Calculated properties

the second intermediate in the aqueous cleavage of the Si-N bond of SiCl(OH)2-NHSiH3 (a cluster model of nitride with leftover Cl) by H3PO4 (3 further explicit waters, etchant at 1 mol/L, associative path; at this point: adduct) was studied in B3LYP-D4/C-PCM, where its Si–N(leaving group) distance equals 1.959 Å.

Within rev-vdW-DF2, F substituting for one Pd atom at a depth of 1.9 Å in Pd(100) (remark: this method missed its lab check on pure metals; metastable, as the impurity lies over 1 eV lower away from the site) is found to have an E_f(F_Pd) vs. HF(g) − 0.5 H2(g) and solid Pd of 2.70 eV and a solute segregation energy (zero at the corresponding site 3.9 Å deep, negative where this site is more stable) of 0.06 eV.

The etch step (*Si)(*SiH)2Si(OH) + H2O(g) + NH3(g) → (*Si)(*SiH)Si(OH)2 + *SiH2 + NH3(g) (H2O breaking the Si-Si chain bond, with NH3 as the proton's relay) on hydrogen-terminated silicon (110) with one Si-H bond per top-layer atom (1.25 nm² cell) was studied in transition-state theory on HSE06-D3(BJ)//r2SCAN+rVV10 (remark: r2SCAN+rVV10 missed its lab check on barriers), where its log10 of the rate constant in s⁻¹ for reaction from the adsorbed state at 25 °C equals -28.8, its log10 of the rate constant in s⁻¹ for reaction from the adsorbed state at 250 °C equals -11.8 and its log10 of the rate constant in s⁻¹ for reaction from the adsorbed state at 600 °C equals -2.8.

A Zn atom (bonded to 4 O; 3.57 Å from the defect) at an O vacancy holding one H (charge +1; as H on metal; the missing O was bonded to 3 In and 1 Ga; nearest metals In at 2.0 Å, In at 2.2 Å, In at 2.3 Å, Ga at 2.8 Å and Zn at 3.2 Å) in a-In–Ga–Zn–O with cation ratio In:Ga:Zn = 3:1:2 was studied in LAK on r2SCAN geometries (remark: such values missed their lab check; a learned potential made the glass), where its C_Q (e²qQ/h) of ⁶⁷Zn equals -13.0 MHz.

Within HSE06, the Zn_{In} defect in monoclinic InGaZnO4 (indium gallium zinc oxide) in P2/m, monoclinic (with its cations ordered, in its lowest form at each charge) (remark: the supercell may bias an open shell's anisotropy; it may have changed its form; not checked against measurements) is found to have a thermodynamic transition level ε(+1/0) relative to the valence band maximum under +2% biaxial strain in the (001) plane of 0.170 eV.

The reaction H2O → OH* + H* (dissociative adsorption) on bare, siloxane-bridged (0001) surface of α-quartz SiO2 (1.44 nm² cell) was studied in r2SCAN+rVV10 (remark: the saddle covers only part of the step), where its saddle-point distance R(H···O) of the bond formed in the reaction equals 1.05 Å, its saddle-point distance R(O···Si) of the bond formed in the reaction equals 1.79 Å, its TS bond length of the scissile H-O bond equals 1.47 Å, its TS bond length of the scissile O-Si bond equals 1.78 Å and its lower bound on the magnitude of the TS imaginary frequency equals 446 cm-1.

the reaction IrCp(CO)2* + O* → Ir(CO)2* + cyclo[CH(O)CHCHCHCH]* on Ir(111) was studied in RPBE//rev-vdW-DF2 (remark: the saddle is only one stage's, and another may be higher; DFT didn't follow the whole path), where its Ea relative to separately adsorbed reactants equals 1.31 eV.

the elementary step SiH3Cl* + * → SiH3* + Cl* on Cu(111) was studied in rev-vdW-DF2, where its Si-Cl bond length in the transition state (breaking bond) equals 2.71 Å, its TS imaginary mode frequency with a frozen slab (absolute value) equals 199 cm-1, its transition-state net Bader charge of the adsorbate equals -0.35 e and its zero-point vibrational energy correction to the forward reaction barrier equals -0.01 eV.

The H_{i} defect in wurtzite CdSe was studied in DD-RSH-CAM, where its distance between H and its nearest neighbor Se in the +1 charge state equals 1.46 Å and its distance between H and its nearest neighbor Cd in the -1 charge state equals 2.00 Å.

neutral loss of SiH3 on electron ionization of gaseous Sc(SiH3)Cl2 (products: ScCl2⁺ + SiH3 + 2 e⁻) was studied in PBE0-D3(BJ)//ωB97X-D3(BJ) (remark: not checked against measurements), where its thermochemical threshold Eth(0 K) equals 9.44 eV.

the reaction Mo(C6H6)2* → Mo(cyclo[CCHCHCHCHCH])(C6H6)* + H* on Mo(111) was studied in harmonic transition-state theory on optB88-vdW//rev-vdW-DF2 (remark: the same calculation in rev-vdW-DF2 missed its lab check on barriers), where its log10 k_fwd (s⁻¹) at 200 °C equals 8.7, its log10 k_fwd (s⁻¹) at 300 °C equals 9.6, its log10 k_fwd (s⁻¹) at 400 °C equals 10.2, its lg(k_rev/s⁻¹) at 300 °C, site-normalised, unit coverages equals -24.8 and its log₁₀ of the surface reaction probability per collision from the gas phase at 300 °C equals 0.0.

Within RPBE//rev-vdW-DF2, the reaction RuO(EtCp)* → Ru(EtCp)* + O* on Ru(0001) (remark: this method puts whole depositions too far uphill) is found to have a ΔrE for separately adsorbed species of -0.66 eV.

Zr on Al's site next to interstitial H in alpha-Al2O3 in R-3c (charge 0, atom: Al with 1 H at 1.79 Å and 6 O at 1.89 to 2.05 Å, 1.8 Å from the defect) was studied in HSE06 ΔSCF on r2SCAN geometries (remark: such values missed their lab check, which had only other elements), where its ΔEB(Al 2p) relative to the perfect crystal equals 0.14 eV.

Within ωB97M-V/SMD//B3LYP-D4, Ge-Ge scission by H2O(l) (Ge model cluster: GeH2F-GeH3) (3 further explicit waters, in pure water, associative path) (remark: this method missed its lab check) is found to have an electronic energy change from the isolated reactants to the product complex of -21.8 kJ/mol.

the reaction of gaseous Mo(C6H6)2 with 2 SiH4(g) to give solid MoSi2, 2 C6H6(g) and 4 H2(g) was studied in r2SCAN+rVV10//rev-vdW-DF2 (remark: this method missed its lab check, putting depositions too far uphill), where its ΔE_rxn (electronic) equals -3.32 eV, its reaction Gibbs energy at 200 °C with all gaseous species at partial pressures of 1 bar equals -5.08 eV, its reaction Gibbs energy at 300 °C with all gaseous species at partial pressures of 1 bar equals -5.43 eV and its reaction Gibbs energy at 400 °C with all gaseous species at partial pressures of 1 bar equals -5.78 eV.

the elementary step SiBrCl* → SiBr* + Cl* on the Si-terminated (210) surface of HfSi (cell with b < c < a) was studied in RPBE//rev-vdW-DF2 (remark: not checked against measurements), where its ΔrE for separately adsorbed species equals -0.41 eV.

The Ru_{B} defect in c-BN was studied in DD-RSH-CAM (remark: less sure for a partly filled d or f shell), where its charge-state transition level (+1/0) referenced to the VBM equals 3.72 eV, its charge-state transition level (+1/0) under the CBM equals 2.82 eV, its charge-state transition level (0/-1) referenced to the VBM equals 4.89 eV, its charge-state transition level (0/-1) under the CBM equals 1.65 eV, its charge-state transition level (-1/-2) referenced to the VBM equals 5.86 eV and its charge-state transition level (-1/-2) under the CBM equals 0.68 eV.

The (B_{Ga}–V_{Ga}) defect complex in wurtzite GaN (charge -2, spin 1/2, about C1 symmetry, nucleus: N with 1 B at 1.66 Å and 3 Ga at 1.99 to 2.00 Å, 2.5 Å from the atom with the most spin) was studied in HSE06, where its ¹⁴N isotropic hyperfine coupling constant equals 17.2 MHz, its axial part b of the ¹⁴N hyperfine interaction (A∥ = a_iso + 2b) equals 3.61 MHz, its CQ(¹⁴N) equals 0.78 MHz, its asymmetry of the EFG tensor equals 0.34, its atomic spin population (Voronoi partitioning) equals 0.068 electrons and its net s-electron spin within the atom's projector augmented-wave sphere equals 0.007 electrons.

Within r2SCAN+rVV10, the coincidence interface of W(001) with TiN(001) (matched at 8:9 surface cells, rotated by 45°, TiN strained by -0.2% and -0.2%) (remark: not checked against measurements; an idealized interface; a lower structure may exist; its electronic or magnetic state is unsure) is found to have a cleavage energy within the W, with the interfacial W layer remaining attached of 6.31 J/m2.

A Zn atom (neighbours O at 1.89, 1.96 and 1.97 Å; nearest metal Zn at 2.58 Å; 1.96 Å from the defect) at an O vacancy holding one H (charge 0; as H on metal; the missing O was bonded to 4 Zn; nearest metals Zn at 2.0 Å, Zn at 2.0 Å, Zn at 2.0 Å, Zn at 2.2 Å and Zn at 3.2 Å) in a-In–Ga–Zn–O with cation ratio In:Ga:Zn = 1:3:6 was studied in r²SCAN (remark: a learned potential made the glass; it may ionize in a larger cell; this form is never the stable one in HSE06), where its s-channel spin population in the atom's projector augmented-wave sphere equals 0.059 electrons, its p-electron spin moment of the atom within its PAW sphere equals 0.054 electrons and its nd↑ − nd↓ in the atom's PAW sphere equals 0.011 electrons.

An O atom (bonded to 2 In, 1 Ga and 1 Zn; 3.51 Å from the defect) at interstitial H (charge -1; as a hydroxyl; nearest metals In at 2.3 Å, Zn at 2.4 Å, In at 2.6 Å, In at 2.7 Å and In at 3.4 Å) in a-In–Ga–Zn–O with cation ratio In:Ga:Zn = 4:1:1 was studied in r²SCAN (remark: such values missed their lab check; a learned potential made the glass; it may ionize in a larger cell; metals trap two of the electrons, and in HSE06 such forms are almost never as stable as charge +1; includes a lasting rearrangement of the glass), where its electric quadrupole coupling constant C_Q of the O-17 nucleus equals 3.07 MHz and its asymmetry ηQ of the quadrupole coupling tensor equals 0.77.

Within HSE06, interstitial Ag in beta-Ga2O3 in C2/m (remark: a lower state may be missing; this method missed its lab check) is found to have a highest stable charge state of 3 e and a lowest charge state that is stable of 0.00 e.

An O atom (bonded to 3 Ga at 1.85 to 2.01 Å) in a-In–Ga–Zn–O with cation ratio In:Ga:Zn = 1:2:1 (defect-free, quenched sample 3) was studied in LAK on r2SCAN geometries (remark: such values missed their lab check; a learned potential made the glass), where its electric quadrupole coupling constant C_Q of the O-17 nucleus equals 5.01 MHz.

Within HSE06-D3//r2SCAN+rVV10, Si2Cl6 on OH-terminated hexagonal La2O3(0001) with 10.0 OH per square nanometre (coverage 0.83 per nm², reacted: split into Si2Cl5 (on O) and Cl (on La), 1 Si-Cl bond opened) (remark: not checked against measurements; one of several forms of this termination; the surface is metastable, as it has a lower form; other products may be lower) is found to have a ΔE_ads, reactive, from the gas phase (exothermic < 0) of -3.68 eV.